Simulation summary

compound, symmetry, system, theory, result
GaAl3O6, R3, +3% uniaxial deformation along [0001], DFT (PBEsol), avg. transverse strain εT -0.560 %
Cd4S2SeTe, Cm, -2% (001) biaxial strain, DFT (r2SCAN), electron effective mass m* 0.12 m0